Compound	Space group	System	Functional	Remark	Result	expt.
Ag2NiGeO4	P2/m	-	r2SCAN+U	-	magnetic moment per atom 0.00 μB per atom	-
beta′-arsenic telluride	-	-	r2SCAN+rVV10	-	computed energy band gap 0.40 eV	As2Te3 (C2/m): band gap 1.0 eV (298 K)
Cr3GaN	#115	(100) surface	the study of adsorption in HSE06 (starting from r2SCAN's structures)	-	H adsorption energy (HSE06) -0.11 eV; N adsorption energy (HSE06) -0.49 eV; E_ads(H) − E_ads(N) (HSE06) 0.39 eV	-
Zn2AlO2N	Pca21	-	HSE06 hybrid DFT	-	computed direct band gap 3.06 eV	-
Rh2AuSn4	#12	(001) surface	r2SCAN meta-GGA	-	surface energy per unit area 0.90 J/m2	-
La6Rh3Pd	#11	-	DFT (PBEsol)	-	mean atomic volume 27.8 Å³/atom	-
NdZnSbO	#129	-	r2SCAN meta-GGA	-	mean atomic volume 20.8 Å³/atom	-
Hf5Si3N	P63/mcm	(10-11) surface	DFT (PBEsol)	-	work function Φ 3.51 eV	-
CuAlGeSe4	#82	-	r2SCAN meta-GGA	-	magnetic moment per atom 0.00 μB per atom	-
RbYMnWO6	P21	-	r2SCAN+U+rVV10	-	K0 72 GPa	-
Ti2Nb3Mo4	#139	-	r2SCAN meta-GGA	-	G-modulus 21 GPa; Young's modulus (Y) 61 GPa	-
SrCuScTe3	#63	-	HSE06+D3	-	enthalpy of formation -1.35 eV atom⁻¹	-
La3Pt4In7	C2/m	(112) surface	r2SCAN meta-GGA	-	surface energy per unit area 0.85 J/m2	-
Pt3Sn2Sb4	#6	F_i	DFT (PBEsol)	-	F binding energy (one added atom) 2.22 eV; ΔV_rel(F_i) 11.5 Å³; ΔM_tot of the cell on adding one F atom 0.00 μB	-
MgRu2Sb	#225	(210) surface	DFT (PBEsol)	-	surface energy per unit area 2.02 J/m2	-
Sc5HfRh6	#65	-	r2SCAN meta-GGA	-	magnetic moment per atom 0.00 μB per atom	-
ilmenite CdTiO3	R-3	(0001) surface	HSE06, as a correction to r2SCAN+rVV10	about 1.0 eV more on a face of like energy	HSE06 ionization potential 6.62 eV; E_vac − EC (HSE06) 1.98 eV	-
ZrVO4	P2/c	-	HSE06 hybrid DFT	-	enthalpy of formation -3.08 eV atom⁻¹	-
BaPd4Bi12	#204	-	r2SCAN+rVV10	-	density 10.45 g/cm³; signed distance to the hull of all other phases (positive above) 6 meV atom⁻¹; atomisation energy per atom 3.27 eV atom⁻¹; total density of states (TDOS) at EF 0.57 per eV per atom	-
Lu2AuZn	#225	-	r2SCAN meta-GGA	-	density 12.02 g/cm³; signed distance to the hull of all other phases (positive above) 10 meV atom⁻¹; atomisation energy per atom 4.04 eV atom⁻¹; total density of states (TDOS) at EF 0.57 per eV per atom	-
K2SnP2	#72	-	QSGW	-	computed energy band gap 2.96 eV	-
Ni7B3	#186	-	r2SCAN+rVV10	-	density 8.31 g/cm³; signed distance to the hull of all other phases (positive above) 19 meV atom⁻¹; atomisation energy per atom 5.56 eV atom⁻¹; total density of states (TDOS) at EF 0.49 per eV per atom	-
RhSi2O(PO4)3	#150	-	r2SCAN meta-GGA	-	K0 47 GPa	-
Al2S3 (aluminum sulfide)	#9	(110) surface	r2SCAN meta-GGA	may be polar	surface energy per unit area 0.61 J/m2	-
NaBiCl4	P2/c	(100) surface	the study of adsorption in HSE06+D4 (starting from r2SCAN's structures)	-	energy of adsorption of CO from the D4-corrected HSE06 hybrid functional -0.06 eV	-
SrBe2As2	#139	-	HSE06 with spin-orbit coupling	-	minimum direct gap minus fundamental gap from HSE06 with spin-orbit coupling 0.13 eV; Eg(HSE06) − Eg(HSE06+SOC) 0.12 eV	-
Cr5Si3	I4/mcm	(110) surface, no spin	r2SCAN meta-GGA	-	work function Φ 4.90 eV	-
Hg2Sn3S8	#12	-	HSE06+D3	-	mean atomic volume 22.2 Å³/atom	-
La3SbSe6	#36	(110) surface	the study of adsorption in HSE06+D4 (starting from r2SCAN+rVV10's structures)	-	energy change on hydrogen adsorption using the HSE06 hybrid functional with Grimme's D4 dispersion 0.78 eV	-
Cs2TeOF4	#63	-	HSE06 hybrid DFT	-	computed direct band gap 6.74 eV; computed electronic band gap Eg with SOC included 6.60 eV	-
WRu7	#187	-	r2SCAN meta-GGA	-	mean atomic volume 13.8 Å³/atom	-
CePt2In6Pb	#139	(103) surface	RPBE	-	surface energy per unit area 0.61 J/m2	-